Ti(N(CH3)2) adsorbed on Al-terminated Al3Ti(110) precovered with 8.6 C per nm², 1.4 nm² cell by rev-vdW-DF2 (remark: the surface itself rearranges; the layer rearranges into a lower form than its reference; the layer has a lower arrangement that the search missed; may include a further rebuilding of the surface) => work function change on adsorption -0.35 eV, highest harmonic wavenumber of the adsorbate 2979 cm-1
CH3C(CH3)NC(CH3)N_ad on the NiAl(110) facet terminated by both Al and Ni in the presence of 12.8 preadsorbed aluminum atoms per nm², 0.94 nm² cell by rev-vdW-DF2 => work function change on adsorption -0.70 eV, highest harmonic wavenumber of the adsorbate 3081 cm-1
CCHCHCC adsorbed on Ti5Si3(0001) exposing both Si and Ti atoms by rev-vdW-DF2 => work function change on adsorption (one adsorbate per 1.44 nm²) -0.10 eV, highest harmonic wavenumber of the adsorbate 3046 cm-1
ZrCp(NMe2)3 adsorbed on bare CoSi2(111), ending in a Si-Co-Si trilayer, coverage 0.91 per nm², intact by r2SCAN+rVV10 (remark: partly dissociated, with a bond stretched by over 18%) => work function change on adsorption -1.09 eV
IrF_ad on the IrAl(110) facet terminated by both Al and Ir in the presence of 15.6 preadsorbed aluminum atoms per nm², 1.02 nm² cell by rev-vdW-DF2 => work function change on adsorption 0.74 eV, highest harmonic wavenumber of the adsorbate 547 cm-1